We ran r²SCAN+rVV10 on Lu4PbC2Sb (Pmma) and found that its current spin polarization P (majority minus minority) is 0.0 %, its r.m.s. velocity on the Fermi surface is 5.75 10⁵ m/s, its smallest principal value of the plasma frequency tensor is 1.38 eV, its resistivity scaling figure of merit ρ_0 × λ is 22.7 10⁻¹⁶ Ω m², its minimum ρλ over the transport axes is 14.2 10⁻¹⁶ Ω m² and its highest ρλ among the transport axes is 105.7 10⁻¹⁶ Ω m².

When Y10C4I11 (C2/m, monoclinic) is calculated with r²SCAN+rVV10, the current spin polarization P (majority minus minority) is 0.0 %, the r.m.s. velocity on the Fermi surface is 3.15 10⁵ m/s, the smallest principal value of the plasma frequency tensor is 0.46 eV, the resistivity scaling figure of merit ρ_0 × λ is 68.5 10⁻¹⁶ Ω m², the minimum ρλ over the transport axes is 25.7 10⁻¹⁶ Ω m² and the highest ρλ among the transport axes is 473.8 10⁻¹⁶ Ω m².

We ran r²SCAN+rVV10 on Cs3Zr4Se8 (R3m, rhombohedral) and found that its current spin polarization P (majority minus minority) is 0.0 %, its r.m.s. velocity on the Fermi surface is 4.84 10⁵ m/s, its smallest principal value of the plasma frequency tensor is 0.18 eV, its resistivity scaling figure of merit ρ_0 × λ is 28.6 10⁻¹⁶ Ω m², its minimum ρλ over the transport axes is 19.1 10⁻¹⁶ Ω m² and its ħω_p (largest principal component) is 3.58 eV.

When BaNi2P4 (I4/mmm) is calculated with DFT (r2SCAN), the current spin polarization P (majority minus minority) is 0.0 %, the smallest principal value of the plasma frequency tensor is 3.43 eV, the ħω_p (largest principal component) is 3.67 eV, the resistivity scaling figure of merit ρ_0 × λ is 19.6 10⁻¹⁶ Ω m², the minimum ρλ over the transport axes is 19.1 10⁻¹⁶ Ω m² and the highest ρλ among the transport axes is 20.7 10⁻¹⁶ Ω m².

We ran DFT (r2SCAN) on ScAlC (Cmcm, orthorhombic) and found that its current spin polarization P (majority minus minority) is 0.0 %.

We ran DFT (r2SCAN) on KZrS2 (P63/mmc) and found that its current spin polarization P (majority minus minority) is 0.0 %, its smallest principal value of the plasma frequency tensor is 1.04 eV, its ħω_p (largest principal component) is 4.38 eV, its resistivity scaling figure of merit ρ_0 × λ is 20.1 10⁻¹⁶ Ω m², its minimum ρλ over the transport axes is 13.8 10⁻¹⁶ Ω m² and its highest ρλ among the transport axes is 234.8 10⁻¹⁶ Ω m².